Computed values

When Ag2SbGaTe4 (C2) is calculated with PET-MAD-S 1.6 (machine-learned potential), the energy relative to the Fmm2 ordering is 21.01 meV per atom.
We ran r²SCAN on ScTiCoZn (P4mm, no. 99) and found that its magnetic moment is 0.14 μ_B/atom.